First-principles data

| crystal | system | theory | remark | result |
|---|---|---|---|---|
| zinc-blende SiGe | Cu interstitial defect (Cuᵢ), alloy with ordered site occupancies, energetically preferred defect structure taken separately for each charge | DD-r2SCAN | not checked against measurements | isotropic principal value of the elastic dipole (positive if it expands the crystal) (charge +1, Fermi level at the valence band top) 3.9 eV |
| Si substituting for Mo at the coincidence interface of tetragonal MoSi2(110) with Si-terminated 3C-SiC(111) | substituting on the most open Mo site, one antisite atom per 0.71 nm², matched at 4:9 surface cells, rotated by 0.1°, SiC strained by -2% and -2.3% | DFT-r2SCAN | not checked against measurements; an idealized interface, with no sites tried inside the SiC | segregation energy from a substitutional site in bulk MoSi2 (negative if bound) -3.78 eV |